Simulation summary

1. hydrogen-terminated silicon (100) (2×1, one hydrogen per dimer atom) compared to amorphous SiO2 with 4.1 OH groups per square nanometer, initial uptake of bis(cyclopentadienyl)dimethylhafnium with no inhibitor, precursor at 10 Pa: transition-state theory on rev-vdW-DF2//r2SCAN+rVV10 (no better than guessing on published processes) (remark: this method missed its lab check on sticking probabilities; first steps on ideal surfaces, not a film's selectivity; one patch of a glass that a learned potential made; the slab has a lower form; this approach missed its lab check on selectivity) log10 uptake selectivity (rate on H-terminated Si over rate on SiO2) at 150 °C -11.9, log10 uptake selectivity (rate on H-terminated Si over rate on SiO2) at 250 °C -10.8, log10 uptake selectivity (rate on H-terminated Si over rate on SiO2) at 350 °C -9.7
2. alpha-quartz SiO2 (P3221), Cu on Si's site, charge -2, spin 1/2, about C2 symmetry, nucleus: Cu with 4 O at 1.87 to 1.93 Å, part of the defect and with the most spin: DFT-HSE06 (remark: not checked against measurements) nuclear quadrupole coupling constant e²qQ/h of ⁶³Cu 129 MHz, η 0.36
3. gas-phase dissociative electron attachment e⁻ + Sn(CH2SiMe3)Cl3 → Sn(CH2SiMe3)Cl2 + Cl⁻: ωB97M-V//ωB97X-D3(BJ) (remark: not checked against measurements) thermochemical reaction threshold ΔE(0 K) 0.19 eV
4. the reaction SiH* → H* + Si* on Si-terminated TiSi(210) (axes b < c < a): rev-vdW-DF2 (remark: this method missed its lab check) activation energy from the adsorbed reactant 0.28 eV
5. reaction Si(OSiH3)2(OH)-OSiH3 + HF + HCl (aq, Si-O cleavage, SiO2 cluster model), 3 further explicit waters, etchant at 1 mol/L, its parts already together, associative path: ωB97M-V/SMD//B3LYP-D4 (remark: this method missed its lab check) overall free-energy barrier ΔG‡ (25 °C, largest climb from the reactants or any earlier minimum) 62.7 kJ/mol, decadic logarithm of the Eyring–Polanyi rate per bond in s⁻¹ at 25 °C with the pre-formed etchant complex at 1 mol dm⁻³ 1.8
6. low-density amorphous InGaZnO4 (5.24 g/cm³), Zn atom (bonded to 4 O; 2.69 Å from the defect) at interstitial H (charge +1; as a hydroxyl; nearest metals Ga at 2.4 Å, Zn at 2.7 Å, Zn at 2.9 Å, Zn at 2.9 Å and Ga at 3.1 Å): DFT-r2SCAN (remark: such values missed their lab check; a learned potential made the glass) nuclear quadrupole coupling constant C_Q of ⁶⁷Zn 30.3 MHz, quadrupole asymmetry parameter η 0.63
7. adsorbed CCHC on Rh(111) with preadsorbed CH3C at 4.0 per nm², 1.01 nm² cell: r2SCAN+rVV10//rev-vdW-DF2 (remark: the same calculation in rev-vdW-DF2 missed its lab check on clean surfaces; the slab's lower magnetic state isn't used) formation energy referenced to gas-phase CH4 and H2 4.25 eV, adsorption energy difference from the bare surface (positive if weaker) 0.10 eV
8. formation of cyclo[CCH(O)CHCHCHCH]* and H* from cyclo[CCH(O)CH2CHCHCH]* on the Ru(10-11) facet: harmonic transition-state theory on rev-vdW-DF2 (remark: this method missed its lab check on barriers) log10 of the forward rate coefficient in s⁻¹ at 200 °C 9.8, log10 of the forward rate coefficient in s⁻¹ at 300 °C 10.4, log10 of the forward rate coefficient in s⁻¹ at 400 °C 10.8, log10 of the reverse rate coefficient in s⁻¹ per surface site at 300 °C, for unit coverages of the reacting species 5.1
9. W(110) (clean surface), reaction HfCp(NMe2)3 → C11H22HfN3* + H* (by C-H scission; HfCp(NMe2)3 = (cyclopentadienyl)tris(dimethylamido)hafnium) at a full inhibitor layer of isopropanol (bound by iPrOH → C3H7O* + ½ H2; 4.0 per nm²), less one molecule per cell,, 1.48 nm² cell: optB88-vdW//r2SCAN+rVV10 (remark: not checked against measurements; an unconfirmed saddle) ΔETS (vs. separated reactants) 0.25 eV, activation energy from the adsorbed state 1.18 eV, change in transition-state energy due to the inhibitor (inhibited − uninhibited, most favorable site on each) 2.77 eV
10. β-Si3N4(0001) surface with 6.0 Cl atoms and 6.0 NH groups per nm², reaction Cl* + BuSH → SBu* + HCl (BuSH = butanethiol), 1.50 nm² cell: ωB97M-V//r2SCAN+rVV10 (remark: r2SCAN+rVV10 missed its lab check on barriers) activation energy from the adsorbed state 2.07 eV, ΔETS (vs. separated reactants) 1.65 eV
11. NO at the H-terminated 4H-SiC(0001) surface, one H atom per topmost Si, coverage 1.02 per nm², reacted: NOH (with H from the surface, on Si): r2SCAN+rVV10 (remark: not checked against measurements; other products may be lower) reactive adsorption energy relative to the gas-phase molecule (negative = exothermic) -1.30 eV
12. gas-phase dissociation NMe2Pr → (CH3)2NCH2CH2 + CH3, parent molecule: N,N-dimethylpropylamine: ωB97M-V//ωB97X-D3(BJ) (remark: not checked against measurements) bond dissociation energy (BDE) at 0 K 3.79 eV